First-principles data

With r2SCAN, we obtain for a (11-3) slab of CaPd<sub>3</sub>Si<sub>2</sub> in C2/m, monoclinic a surface energy of 1.18 J/m2. With HSE06, we obtain for CsRbSe<sub>3</sub> in Cmc2<sub>1</sub>, orthorhombic a calculated band gap of 1.70 eV.